Compound & System & Theory & Remark & Result \\
\hline
the gas-phase abstraction Ti(N(CH3)2)4 + CH3 → Ti(CH3NCH2)(N(CH3)2)3 + CH4 & - & ωB97M-V//ωB97X-D3(BJ) & this method missed its lab check on activation energies & activation enthalpy at 298 K (from separated reactants, doublet path) 32.5 kJ/mol \\
gas-phase reaction SiH3(NH2) → SiH2 + NH3 & - & ωB97M(2)//PBE0-D3(BJ) & not checked against measurements & activation enthalpy at 298 K (one step) 307.9 kJ/mol \\
gas-phase reaction ZnI2 + H2O → ZnI(OH) + HI & - & ωB97M-V & not checked against measurements; the saddle lies below the separated products; the barrier from the reactants' complex may be much higher & activation enthalpy at 298 K (one step, from separated reactants) 88.6 kJ/mol; Gibbs energy of activation at 298 K and 1 bar (one step, from separated reactants) 123 kJ/mol; Gibbs energy of activation at 500 K and 1 bar (one step, from separated reactants) 147 kJ/mol; Gibbs energy of activation at 700 K and 1 bar (one step, from separated reactants) 171 kJ/mol; activation entropy at 298 K and 1 bar (one step, from separated reactants) -116 J/(mol K) \\
gas-phase reaction Hf(MeCp)2Me(OMe) + H2O → Hf(MeCp)2(OH)(OMe) + CH4 & - & PBE0-D3(BJ) & not checked against measurements; the barrier from the reactants' complex may be much higher & activation enthalpy at 298 K (one step, from separated reactants) 49.4 kJ/mol; activation entropy at 298 K and 1 bar (one step, from separated reactants) -170 J/(mol K) \\
protonolysis reaction BBr3(g) + N2H4(g) → BBr2NHNH2(g) + HBr(g) & - & CCSD(T)//ωB97X-D3(BJ) & the same calculation in ωB97M-V missed its lab check on activation energies; its basis overbinds saddles with such heavy atoms, so the barrier is probably too low & activation enthalpy at 298 K (from separated reactants, singlet path) -16.1 kJ/mol \\
abstraction reaction MoI4 + H → MoI3 + HI in the gas phase & - & CCSD(T)//ωB97X-D3(BJ) & the same calculation in ωB97M-V missed its lab check on activation energies; a lower saddle may exist; its basis overbinds saddles with such heavy atoms, so the barrier is probably too low & activation enthalpy at 298 K (from separated reactants, quartet path) -62.1 kJ/mol \\
the gas-phase reaction WOF4 + H2 → W(O)HF3 + HF & - & CCSD(T)//PBE0-D3(BJ) & not checked against measurements & activation enthalpy at 298 K (one step, from separated reactants) 164.4 kJ/mol \\
the gas-phase reaction Zr(nBu)Cl3 → ZrHCl3 + C4H8 & C4H8: 1-butene & PBE0-D3(BJ) & not checked against measurements; the saddle lies below the separated products & activation enthalpy at 298 K (one step) 110.3 kJ/mol; activation entropy at 298 K and 1 bar (one step) -14 J/(mol K) \\
gas-phase reaction SiF3(NiPr2) → SiHF3 + iPrN=CMe2 & - & ωB97M(2)//PBE0-D3(BJ) & not checked against measurements & activation enthalpy at 298 K (one step) 278.2 kJ/mol \\
gas-phase reaction Si(CH3)3(OCH3) + B(OH)(OSiH3)2 → Si(CH3)3(OB(OSiH3)2) + CH3OH & second reactant: a molecular model of boron's hydroxyl; surface modeled: silica & PBE0-D3(BJ)//ωB97X-D3(BJ) & not checked against measurements & activation enthalpy at 298 K (from separated reactants, singlet path) 104.0 kJ/mol \\
the gas-phase reaction SiCl3(CH2CH2CH3) + Si(OH)(OSiH3)3 → SiCl2(OH)(CH2CH2CH3) + SiCl(OSiH3)3 & second reactant: a molecular model of a lone silanol; surface modeled: silica & PBE0-D3(BJ)//ωB97X-D3(BJ) & not checked against measurements; part of the path wasn't followed, so the barrier may be higher; a lower saddle may exist & activation enthalpy at 298 K (from separated reactants, singlet path) 73.7 kJ/mol \\
the gas-phase reaction AsMe3 + HF → AsMe2F + CH4 & - & ωB97M-V//PBE0-D3(BJ) & not checked against measurements; the barrier from the reactants' complex may be much higher & activation enthalpy at 298 K (one step, from separated reactants) 193.6 kJ/mol; Gibbs energy of activation at 298 K and 1 bar (one step, from separated reactants) 232 kJ/mol; Gibbs energy of activation at 500 K and 1 bar (one step, from separated reactants) 260 kJ/mol; Gibbs energy of activation at 700 K and 1 bar (one step, from separated reactants) 287 kJ/mol \\